1. gas-phase ion-pair formation e⁻ + Zr(SiMe3)(OMe)3 → Zr(SiMe3)(OMe)2⁺ (rearranged) + OCH3⁻ + e⁻: r²SCAN-D4//ωB97X-D3(BJ) (remark: not checked against measurements) 0 K thermochemical limit for the reaction 8.85 eV
2. clean InAs(110) slab, band of the C-H stretch of CH3 bonded to N (the lower in wavenumber of 2 such; one mode per cell) at the reacting site after the step SiMe3(NMe2) → SiMe3* + NMe2*, cell area 1.6 nm²: DFT-PBEsol (remark: the product may have lower forms) mean internuclear distance r of the bonds taking part in the stretch 1.116 angstrom
3. two GaSe-type In2SSe layers, Se-In-In-S (from the bottom) on S-In-In-Se (from the bottom), AbbA BccB stacked, registry given bottom first, anions in caps: optB86b-vdW (remark: not checked against measurements; sensitive to the choice of valence shells) interlayer gap Δz between the interfacial atomic planes 3.043 angstrom
4. amorphous In-Ga-Zn oxide (In:Ga:Zn = 4:2:3), Zn atom (bonded to 4 O; to 5 O without the defect; 3.50 Å from the defect) at an O vacancy with one H 2.8 Å away (charge -1; as H on metal; the missing O was bonded to 3 In; the metals nearest to the vacant site are In at 1.9 Å, In at 2.0 Å, In at 2.5 Å, In at 3.1 Å and In at 3.2 Å): LAK on r²SCAN geometries (remark: such values missed their lab check; a learned potential made the glass; metals trap two of the electrons, and in HSE06 such forms are almost never as stable as charge +1; the sign means little, as η is near 1) ⁶⁷Zn quadrupolar coupling constant C_Q -13.8 MHz
5. Ga7AlAs8 (space group F-43m), interstitial Au, an ordered alloy, with the pure elements as reservoirs: r²SCAN with HSE06 band edges (remark: a lower state may be missing; not checked against measurements) ΔHf (EF = E_VBM + Eg/2) 2.48 eV, q minimizing the formation energy E_f(q) at EF = Eg/2 above the VBM 1 e
6. monoclinic HfO2 (space group P21/c), S on O's site next to Sr on Hf's site, charge -1, spin 1/2, on the O site with 3 Hf at a mean 2.08 Å, about C1 symmetry, nucleus: Hf with 7 O at 2.06 to 2.25 Å and 1 S at 2.73 Å, 2.73 Å from the atom with the most spin: DFT-HSE06 (remark: this charge is never the stable one; the isotropic part lacks core polarization) isotropic component of the ¹⁷⁷Hf hyperfine tensor -11.3 MHz, ¹⁷⁷Hf anisotropic hyperfine parameter b (A∥ = a + 2b) 0.32 MHz
7. an N dangling bond (backed by two Si and one Ga) with added F near the interface of Si3N4 on the polar faces of GaN, 1.1 Å into the amorphous Si3N4 from interface 1, the Ga face, (0001), of GaN against Si3N4: DFT-HSE06 (remark: one site in one model; the passivant doesn't stay bonded at the defect; the defect moves or rebonds away from this site) total spin magnetisation in charge state -1 1 μ_B, closest-neighbor bond length of the F atom, to Ga, charge state -1 1.889 angstrom, IAO atomic charge of F for the defect in charge state -1 -0.52 e, Hirshfeld spin population of the most spin-polarized atom, N, charge state -1 0.72 μ_B
8. HfSiO4 (space group I41/amd), F on O's site next to N on O's site, charge -1, spin 1/2, about Cs symmetry, nucleus: Si with 4 O at 1.64 to 1.68 Å and 1 Si at 2.64 Å, 2.64 Å from the atom with the most spin: DD-PBE0 on HSE06 geometries (remark: this charge is never the stable one; the isotropic part lacks core polarization) Fermi-contact hyperfine coupling a for silicon-29 -37.6 MHz, anisotropic ²⁹Si hyperfine constant b (A∥ = a + 2b) -11.8 MHz
9. α-quartz GeO2, N dopant on an O site paired with a N dopant on an O site (N_O–N_O), charge +1, spin 1/2, about C1 symmetry, nucleus: O with 2 Ge at 1.72 to 1.75 Å, 3.66 Å from the atom with the most spin: r²SCAN on HSE06 geometries ¹⁷O NQCC -7.51 MHz, Voronoi atomic spin population ρ 0.011 electrons
10. reaction HiPr-amd* → iPr-amd* + H* on Al-terminated Ni2Al3(10-11), HiPr-amd: N,N'-diisopropylacetamidine, iPr-amd: N,N'-diisopropylacetamidinate: r²SCAN+rVV10//rev-vdW-DF2 (remark: not checked against measurements) reaction energy relative to isolated adsorbed species, without coadsorbate interactions -0.61 eV
11. a-InGaZnO4 cooled at a rate of 3 × 10¹² K/s, O atom (bonded to 1 In and 3 Zn at 1.95 to 2.12 Å), defect-free, melt-quenched sample 6: DFT-r2SCAN (remark: such values missed their lab check; a learned potential made the glass) ¹⁷O QCC (C_Q) 1.76 MHz, EFG tensor asymmetry 0.89
12. hydroxyl-covered α-Al2O3(0001) surface bearing 15.3 bridging OH groups nm⁻², reaction O-Al(OiPr)2* + H2O → O-Al(OH)(OiPr)* + iPrOH (co-reactant's ligand exchange; following O-H* + Al(OiPr)3 → O-Al(OiPr)2* + iPrOH; the grafted Al is bonded to one O and two OH of the surface), 1.37 nm² surface cell: HSE06-D3(BJ)//r²SCAN+rVV10 (remark: not checked against measurements) binding energy before reaction (negative if bound) -0.62 eV, E_rxn (separated products vs. separated reactants) 0.17 eV, energy of the separated products relative to the separated reactants, at the best site found 0.09 eV, energy of the adsorbed products relative to the separated reactants, before desorption -0.29 eV, product desorption energy 0.46 eV
13. entrance-channel complex of the gas-phase Mo(NH2)3Cl + NH3 → Mo(NH2)4 + HCl protolysis, S = 1: r²SCAN-D4//ωB97X-D3(BJ) (remark: not checked against measurements) relative enthalpy ΔH at 298 K (isolated reactants taken as zero) -79.1 kJ/mol
14. ZnO (space group P6_3mc, hexagonal), Zn-site Sn at a c-type TSD, screw dislocation, b = [0001], line parallel to b, lowest-energy core configuration found, 1 defect per 10.4 Å of dislocation length: DFT-r2SCAN (remark: this method missed its lab check in Si; the core shifts or is rebuilt, so it depends on the defects' spacing) segregation energy to the dislocation for charge state +2, sign chosen so that positive means attraction 1.19 eV
15. SiH2CH3 adsorbed on Si-terminated tetragonal MoSi2(112) precovered with 6.5 Br per nm², 1.24 nm² cell: rev-vdW-DF2 (remark: this method missed its lab check on clean surfaces; the surface itself rearranges; the layer rearranges into a higher form than its reference, and a lower one may exist; the layer has a lower arrangement that the search missed) formation energy (gas-phase references: CH4, SiH4, H2) 0.10 eV, weakening of adsorption relative to the clean surface (positive if weaker) 0.73 eV
16. GaN, vacant Ga site paired with a Ca dopant on a Ga site (Va_Ga–Ca_Ga), total magnetic moment 2 μB for q = -2 and 1 μB for q = -3: DD-r²SCAN (remark: one charge is never the lowest (negative U); the pair isn't bound at some charges; such barriers missed their lab check, and real ones can be far lower) ΔEb for electron capture, q = -2 (classical, from potential energy curves along the configuration coordinate) 0.20 eV, Eb (Marcus), electron capture, q = -2 0.22 eV, Marcus hole-capture barrier, q = -3 1.23 eV
17. aluminum in place of an tungsten atom in amorphous W39Si23N38, site-averaged: RPBE on r²SCAN geometries (remark: not checked against measurements; a learned potential made the glass; some hops don't start from their lowest state; sites were chosen for an easy hop of the host's atom) defect-pair binding energy with a neighbouring V_W (positive: attractive, negative: repulsive) 0.16 eV, excess activation energy of vacancy-mediated hopping over W's own (hop barrier difference less vacancy binding) -1.07 eV
18. AlCl3 adsorbed on the Cl-precovered (6.6 nm⁻²), Al/Co-terminated CoAl(110) surface, surface cell area 0.91 nm²: RPBE//rev-vdW-DF2 (remark: the same calculation in rev-vdW-DF2 missed its lab check on clean surfaces; the layer rearranges into a higher form than its reference, and a lower one may exist; an adsorbed state may be short-lived) adsorption energy ΔE_ads (exothermic negative) 0.52 eV
19. bare W(110), N atom (bonded to 2 C and Ta; one of 2 alike) of intact adsorbed Ta(NMe2)5, coverage 0.88 per nm²: r²SCAN on r²SCAN+rVV10 geometries (remark: partly dissociated, with a bond stretched by over 18%; at best metastable, as a reacted form is lower; the hole is probably overscreened in this small cell; a charge-transfer final state, so the main line may lie higher) final-state partial charge on N from Bader analysis, including the charge of the core hole -1.18 e, adsorbate Bader electron gain in the core-hole state (overstates charge transfer) 0.87
20. Ge(100)-(2×1), with one Cl on each dimer atom, one impact of a neutral 25 eV Ar atom, incident along the normal, aimed at a point 0.1 Å from the highest atom, which is Cl, on a line that passes 0.10 Å from Cl 2.0 Å above the top and 0.69 Å from Ge at the top, slab at 0 K, depths below the host's highest atom, negative above it: r²SCAN molecular dynamics (remark: one trajectory, not a mean) slab kinetic energy at 70.6 fs 16.85 eV, slab kinetic energy at 99.7 fs 11.65 eV, slab kinetic energy at 129.7 fs 10.93 eV, slab kinetic energy at 171.7 fs 5.68 eV, slab kinetic energy at 465.7 fs 7.78 eV
21. Al₁ on 3% biaxially strained (tensile) monolayer WS2: DFT-PBEsol (remark: the same calculation in r2SCAN+rVV10 missed its lab check on barriers) activation energy for adatom hopping along the easiest direction 0.301 eV
22. zinc-blende CdTe (space group F-43m), Cu on Cd's site, charge -1, atom: Cd with 4 Te at 2.82 to 2.86 Å, 4.5 Å from the defect: HSE06 ΔSCF on r²SCAN geometries (remark: such values missed their lab check, which had only other elements) Cd 3d core-level shift (CLS) referenced to the ideal bulk crystal -0.32 eV
23. GeSe2 (amorphous), reaction Ge-Se + HF → Ge-F + H-Se of one molecule with one Ge-Se bond, encounter complex before reaction at one typical 2.37 Å bond, first shell of attacked Ge: 4 Se, of departing Se: 2 Ge, angle at Se 98°: r²SCAN+rVV10 (remark: a learned potential made the glass) d(Ge–Se) between the attacked and leaving atoms 2.38 angstrom, distance of the molecule's fluorine atom from the attacked germanium atom 4.62 angstrom, separation of the migrating hydrogen from the molecule-derived fluorine 0.96 angstrom, separation between the departing selenium and the hydrogen being transferred 3.97 angstrom
24. clean β-Si3N4(0001) surface, F atom (in F3Si; bonded to Si; one of 2 alike) of reacted SiF4 (split into F3Si (on N and Si) and F (on Si)), adsorbed at an areal density of 0.67/nm²: PBEsol ΔSCF on r²SCAN+rVV10 geometries (remark: not checked against measurements; the surface is metastable, as it has a lower form; other products may be lower) ΔBE(F 1s) vs. F bonded to Si in SiF4(g) -1.41 eV